DFT results

Hg1 Se1 Te2 Zn2 in P3m1 / DFT-PBEsol (remark: doubtful) / C44: 17.61 GPa / Poisson's ratio ν_H in the Hill approximation: 0.345 / longitudinal sound velocity v_l (polycrystalline): 3.322 km s⁻¹ / polycrystalline shear wave velocity: 1.616 km s⁻¹ / elastic-constant Debye temperature T_D: 177.7 K
ordered Hg0.5Zn0.5Se in P3m1 / MACE-MPA-0+D3(BJ) (machine-learned potential) / C44: 11.44 GPa / Poisson's ratio ν_H in the Hill approximation: 0.373 / longitudinal sound velocity v_l (polycrystalline): 3.279 km s⁻¹ / polycrystalline shear wave velocity: 1.474 km s⁻¹ / elastic-constant Debye temperature T_D: 167.0 K
In2TeSe in R3m / rev-vdW-DF2 (remark: doubtful) / C44: 8.79 GPa / Poisson's ratio ν_H in the Hill approximation: 0.274
Cr5 N6 Ta1 in P-6m2 / PET-OMat-S (machine-learned potential) / C44: 135.1 GPa
Mg2 S3 Se1 Zn2 in P3m1, constrained to the Cd2Zn2S3Se lattice / SevenNet-l3i5 (machine-learned potential) / C44: 17.81 GPa / Poisson's ratio ν_H in the Hill approximation: 0.292 / longitudinal sound velocity v_l (polycrystalline): 4.841 km s⁻¹ / polycrystalline shear wave velocity: 2.622 km s⁻¹ / elastic-constant Debye temperature T_D: 302.0 K
Al2 Cu1 Rh1 in P4/mmm / PET-OMat-S (machine-learned potential) / C44: 98.02 GPa
ilmenite-type ZnSiO3 in R-3 / rigid-ion Morse (force field) / C44: 64.36 GPa
Ba2TiMnO6 in P4/mmm / MACE-MPA-0 (machine-learned potential) (remark: not the ground state) / C44: 105.9 GPa
Al1 In3 O8 Zn2 in R-3m / SevenNet-0 (machine-learned potential) / C44: 51.90 GPa / Poisson's ratio ν_H in the Hill approximation: 0.330 / longitudinal sound velocity v_l (polycrystalline): 6.035 km s⁻¹ / polycrystalline shear wave velocity: 3.037 km s⁻¹ / elastic-constant Debye temperature T_D: 438.0 K
Ba3HfZr2O9 in P4/mmm / MACE-MPA-0 (machine-learned potential) / C44: 80.47 GPa / Poisson's ratio ν_H in the Hill approximation: 0.256 / longitudinal sound velocity v_l (polycrystalline): 6.384 km s⁻¹ / polycrystalline shear wave velocity: 3.656 km s⁻¹ / elastic-constant Debye temperature T_D: 487.8 K
Ba1 Eu1 O6 V2 in P4/mmm / PET-OMat-S (machine-learned potential) / C44: 86.95 GPa / Poisson's ratio ν_H in the Hill approximation: 0.387 / longitudinal sound velocity v_l (polycrystalline): 5.652 km s⁻¹ / polycrystalline shear wave velocity: 2.428 km s⁻¹ / elastic-constant Debye temperature T_D: 352.6 K
As1 Ga1 In2 P2 in P3m1, constrained to the In2GaP2Sb lattice / DFT-PBEsol / C44: 29.58 GPa / Poisson's ratio ν_H in the Hill approximation: 0.213 / longitudinal sound velocity v_l (polycrystalline): 4.448 km s⁻¹ / polycrystalline shear wave velocity: 2.687 km s⁻¹ / elastic-constant Debye temperature T_D: 297.0 K
zincblende Si0.5Sn0.5 / DFT-r2SCAN / C44: 52.38 GPa / Poisson's ratio ν_H in the Hill approximation: 0.228 / Vickers hardness (empirical model): 6.386 GPa / longitudinal sound velocity v_l (polycrystalline): 5.176 km s⁻¹ / polycrystalline shear wave velocity: 3.071 km s⁻¹ / elastic-constant Debye temperature T_D: 336.8 K
Cd2I3Cl in R-3m / PET-OMAD-S+D3(BJ) (machine-learned potential) / C44: 8.20 GPa / Poisson's ratio ν_H in the Hill approximation: 0.274
Ga4TeSe2S in P3m1 / PET-OMat-S+D3(BJ) (machine-learned potential) / C44: 8.49 GPa / Poisson's ratio ν_H in the Hill approximation: 0.259
Al1 Ga2 N2 Sb1 in P3m1 / MACE-MPA-0 (machine-learned potential) / C44: 9.87 GPa / Poisson's ratio ν_H in the Hill approximation: 0.316
Cr1 Hf3 N4 in Pm-3m / DFT-r2SCAN / C44: 152.4 GPa / largest local spin magnetic moment μ_spin: 3.361 μB / Poisson's ratio ν_H in the Hill approximation: 0.229 / longitudinal sound velocity v_l (polycrystalline): 6.504 km s⁻¹ / polycrystalline shear wave velocity: 3.857 km s⁻¹ / elastic-constant Debye temperature T_D: 569.8 K
ordered AlP0.5As0.5 in R3m / SevenNet-l3i5 (machine-learned potential) / C44: 30.84 GPa / Poisson's ratio ν_H in the Hill approximation: 0.301 / Vickers hardness (empirical model): 5.381 GPa / longitudinal sound velocity v_l (polycrystalline): 6.438 km s⁻¹ / polycrystalline shear wave velocity: 3.438 km s⁻¹ / elastic-constant Debye temperature T_D: 408.0 K
Al1 Ga1 In2 Se6 in P-6m2 / PBEsol+D3 (remark: doubtful) / C44: 31.04 GPa / Poisson's ratio ν_H in the Hill approximation: 0.367 / longitudinal sound velocity v_l (polycrystalline): 4.146 km s⁻¹ / polycrystalline shear wave velocity: 1.899 km s⁻¹ / elastic-constant Debye temperature T_D: 219.6 K
Co2 Fe3 Ni1 in P4/mmm / PET-OMat-S (machine-learned potential) / C44: 105.5 GPa
Hf2 O1 P2 Ti1 in I4/mmm / SevenNet-0 (machine-learned potential) / C44: 44.90 GPa / Poisson's ratio ν_H in the Hill approximation: 0.317 / longitudinal sound velocity v_l (polycrystalline): 5.224 km s⁻¹ / polycrystalline shear wave velocity: 2.704 km s⁻¹ / elastic-constant Debye temperature T_D: 357.2 K
MoN in P63/mmc / PET-OMat-S (machine-learned potential) / C44: 215.8 GPa
Ba1 In2 in P4/nmm / DFT-PBEsol (remark: doubtful) / C44: 14.45 GPa / Poisson's ratio ν_H in the Hill approximation: 0.231 / longitudinal sound velocity v_l (polycrystalline): 2.911 km s⁻¹ / polycrystalline shear wave velocity: 1.721 km s⁻¹ / elastic-constant Debye temperature T_D: 176.6 K
rhombohedral GeSe / PET-MAD-S 1.6 (machine-learned potential) / C44: 34.90 GPa / Poisson's ratio ν_H in the Hill approximation: 0.217 / longitudinal sound velocity v_l (polycrystalline): 3.354 km s⁻¹ / polycrystalline shear wave velocity: 2.017 km s⁻¹ / elastic-constant Debye temperature T_D: 231.7 K